Formula  System  Method  Effective coordination number (ECN) of Gd  Mean bond length at Gd sites [angstrom]  Effective coordination number (ECN) of Hf  Mean bond length at Hf sites [angstrom]  Effective coordination number (ECN) of O  Mean bond length at O sites [angstrom]
Pca2₁ HfO2 with 6.25% Gd on cation sites, compensated by vacancies on 1.56% of O sites  Hf30Gd2O63 SQS supercell, one configuration, matched to the polar phase's (001) plane at 0% biaxial strain, own lowest-energy orientation  r²SCAN+rVV10  6.4  2.290  6.7  2.129  3.4  2.134